At the r2SCAN+D4 level, Bi2AlS4Br (C2/m) shows an average volume per atom of 24.0 Å^3/atom.
According to r2SCAN+rVV10, HfTl2Se3 (P2_1/m, #11) has an elastic shear modulus of 18 GPa and an E of 46 GPa.
According to the study of a defect in HSE06 (in r2SCAN's lattice), an iridium-on-gallium substitution (Ir_Ga) in wurtzite GaN has a HSE06 donor charge transition level below the conduction band minimum of 1.18 eV, a defect acceptor ionization energy EA − EV calculated with HSE06 of 2.98 eV and a HSE06 ionization energy of the deepest defect level, measured from the nearer band edge of 1.25 eV.
At the DD-r2SCANH with spin-orbit coupling level, La2W2O9 (P-1) shows a DD-r2SCANH minimum direct gap minus fundamental gap of 0.00 eV.
According to r²SCAN, the SnPtZr (331) surface (F-43m, #216) (remark: may be polar) has an E_surf of 1.94 J m-2.
According to r²SCAN, Mo4Hf9B (P6_3/mmc, #194) has a magnetic moment of 0.00 Bohr magnetons per atom.
According to HSEsol, Cd2MgSe2S (Cmc2_1, #36) has a magnetic moment of 0.00 Bohr magnetons per atom.
At the r²SCAN level, the rocksalt TiN (100) surface shows a r²SCAN adsorption energy E_ads of molecularly adsorbed H2 of -0.09 eV.
At the r2SCAN+rVV10 level, Bi3LaSe6 (P2_1/m, #11) shows a bulk modulus B of 45 GPa.
According to r²SCAN, Ca3GeSi2O9 (P-1) has a formation energy per atom of -3.02 eV/atom.
According to r²SCAN, a neutral vacant oxygen site (Va_O) in BeCaO2 (I-42d, #122) has a change in total supercell magnetisation on introducing a vacancy of 0.00 μB.
At the r2SCAN+rVV10 level, the (010) surface of Ba7B4S13 (C2/c) shows an ionization potential of 4.64 eV.